{"compound": "MgV2O6", "space_group": "C2/m", "system": "Zn substituting for V, 1 in 6", "method": "LDA+U", "remark": "doubtful: the run may have ended in a false, metastable or unconverged electronic or spin state", "net spin moment of the cell [μB]": 1, "largest spin moment on one atom [μB]": 0.500}
{"compound": "tantala", "space_group": "#59", "system": "substitutional Y on the Ta site (Y_{Ta}), 12.5% Y", "method": "TASK", "remark": "doubtful", "net spin moment of the cell [μB]": 0.156, "largest spin moment on one atom [μB]": 0.666}
{"compound": "WNaKO2F4", "space_group": "#129", "system": "substitutional N on the O site (N_{O}) (site 1 of 2), 25% N", "method": "DFT-PBEsol", "net spin moment of the cell [μB]": 1, "largest spin moment on one atom [μB]": 0.484}
{"compound": "Pb2KRbI6", "space_group": "#146", "system": "neutral interstitial K (K_{i}), 30-atom cell", "method": "DFT-PBEsol", "remark": "doubtful", "net spin moment of the cell [μB]": 0.327, "largest spin moment on one atom [μB]": 0.040}
{"compound": "AlScY2O6", "space_group": "#148", "system": "substitutional Ti on the Sc site (Ti_{Sc}), 1 in 4", "method": "PBEsol+SOC", "net spin moment of the cell [μB]": 0.999, "largest spin moment on one atom [μB]": 0.748, "largest orbital moment on one atom, in size [μB]": 0.001}
{"compound": "MoW3SeTe7", "space_group": "#156", "system": "substitutional Bi on the Te site (Bi_{Te}) (site 3 of 7), 1 in 21", "method": "DFT-HSE06", "remark": "doubtful", "net spin moment of the cell [μB]": 1}
{"compound": "Ga4In2PAs5", "space_group": "#156", "system": "substitutional Ge on the In site (Ge_{In}) (next to 1 As and 3 P), 1 in 8", "method": "GAM", "remark": "doubtful", "net spin moment of the cell [μB]": 0.334, "largest spin moment on one atom [μB]": 0.045}
{"compound": "Al3In5P8", "space_group": "#8", "system": "substitutional Ge on the P site (Ge_{P}) (site 1 of 8), 1 in 16", "method": "DFT-PBEsol", "remark": "doubtful: the moment doesn't fit the electron count, so bands are partly filled on this k-mesh", "net spin moment of the cell [μB]": 0.556, "largest spin moment on one atom [μB]": 0.126}
{"compound": "ZrGeSiN4", "space_group": "#24", "system": "substitutional Al on the Ge site (Al_{Ge}), 1 in 4", "method": "r²SCAN+D3(BJ)", "net spin moment of the cell [μB]": 0.924, "largest spin moment on one atom [μB]": 0.210}
{"compound": "GaCrB2O6", "space_group": "#148", "system": "substitutional Si on the B site (Si_{B}), 1 in 8", "method": "DFT-r2SCAN", "net spin moment of the cell [μB]": 13, "largest spin moment on one atom [μB]": 3.336}
{"compound": "aluminum nitride", "space_group": "#225", "system": "substitutional Cl on the N site (Cl_{N}), 6.25% Cl", "method": "DFT-r2SCAN", "remark": "doubtful: the moment doesn't fit the electron count, so bands are partly filled on this k-mesh", "net spin moment of the cell [μB]": 1.188, "largest spin moment on one atom [μB]": 0.170}
{"compound": "Li3PS4", "space_group": "Pmn21", "system": "neutral P-on-S antisite (site 1 of 3), 32-atom cell", "method": "DFT-r2SCAN", "net spin moment of the cell [μB]": 1, "largest spin moment on one atom [μB]": 0.375}